Simulation summary

B20 RhGe in P213 / PBEsol (remark: doubtful) / average DOS within approximately ±0.2 eV of the Fermi level 0.213 states/eV per atom
TaNbAsP (11-20) in P3m1, 10.1 Å slab / PBE / average DOS within approximately ±0.2 eV of the Fermi level 0.536 states/eV per atom
Li2AgP (0001) in P63/mmc, 7.6 Å slab / PBEsol / average DOS within approximately ±0.2 eV of the Fermi level 0.084 states/eV per atom
Ni3S2 in R32, (10-11) surface, 12.0 Å film / r2SCAN / average DOS within approximately ±0.2 eV of the Fermi level 0.482 states/eV per atom
ZrNbN2 in P-6m2 / PBE / average DOS within approximately ±0.2 eV of the Fermi level 0.394 states/eV per atom / average band velocity magnitude at E_F 4.174 10⁵ m/s
NaHg, (001) film, ca. 8 Å thick / LDA / average DOS within approximately ±0.2 eV of the Fermi level 0.442 states/eV per atom
CuAuSn, (001) film, around 13 angstroms thick, outermost tin swapped out for indium / PBE (remark: doubtful) / average DOS within approximately ±0.2 eV of the Fermi level 0.429 states/eV per atom
NiCu6, (001) film, approximately 8 Å thick, {311} in cubic notation, with ruthenium replacing the outermost copper / PBEsol / average DOS within approximately ±0.2 eV of the Fermi level 1.343 states/eV per atom / spin polarization around the Fermi energy -25.90 % / maximum local spin moment 0.494 μ_B
RuO2 in P42/mnm, (001) surface, 6.2 Å film / PBE / average DOS within approximately ±0.2 eV of the Fermi level 0.608 states/eV per atom
LiCd in R-3m / PBEsol / average DOS within approximately ±0.2 eV of the Fermi level 0.361 states/eV per atom / average band velocity magnitude at E_F 9.767 10⁵ m/s
TaNbC2 (11-20) in P-6m2, 6.1 Å slab / PBEsol / average DOS within approximately ±0.2 eV of the Fermi level 0.447 states/eV per atom
Au (001), 8.2 Å slab / LDA / average DOS within approximately ±0.2 eV of the Fermi level 0.285 states/eV per atom
TaSi3C4 (11-20) in P3m1, 7.8 Å slab / PBEsol / average DOS within approximately ±0.2 eV of the Fermi level 0.166 states/eV per atom
HfZrTaSe6 in Cm, sheet, 1 layer / LDA / average DOS within approximately ±0.2 eV of the Fermi level 0.331 states/eV per atom
TiN (001), 10.5 Å slab / PBE / average DOS within approximately ±0.2 eV of the Fermi level 0.416 states/eV per atom
FeNiB2 (010) in Pmc21, 11.7 Å slab / PBEsol (remark: doubtful) / average DOS within approximately ±0.2 eV of the Fermi level 0.647 states/eV per atom